Computed values

- trigonal FeRh2Pt3 in P3m1: MACE-MPA-0 (machine-learned potential) (remark: without LO-TO splitting) maximum zone-center phonon frequency (no LO-TO splitting) 263 cm⁻¹
- Cu4CdHgCl8 in Amm2: PET-OMat-S (machine-learned potential) atomic volume 25 A^3/atom
- D03 Mn3Si, +0.5% uniaxial strain along [111]: DFT (PBEsol) (remark: doubtful) orbital moment of the most magnetic element 0.011 μB, strain energy 0.253 meV atom⁻¹, uniaxial tensile stress (negative in compression) 1.768 GPa
- monoclinic Sr2Ta2O7 in C2/m: DFT (PBEsol) bulk modulus B 89 GPa
- monoclinic Nb3VSe10 in Pm, +2% biaxial strain in the (001) plane: HSE03 calculated minimum direct band gap 0.341 eV
- monoclinic SeOCl2 in P21/m, at 1.5 GPa: HSEsol calculated minimum direct band gap 4.160 eV, median energy of optical excitations 7.023 eV
- trigonal HfSn4S4Se6 in P3m1: rev-vdW-DF2 strong-absorption onset (α = 10 μm⁻¹) 1.636 eV, R at 589 nm 38.42 %, refractive index at 589 nm 3.928, optical extinction coefficient at a wavelength of 589 nm 1.109, refractive index at 193 nm 1.447, optical extinction coefficient at a wavelength of 193 nm 2.401
- rhombohedral AgAu3Ga4O8 in R-3m, on the lattice of AgAu3In4O8: hybrid DFT (HSE06) mean distance to the closest neighbouring atom 2.114 angstrom, average of the 6 shortest interatomic distances from the Ga site 2.139 angstrom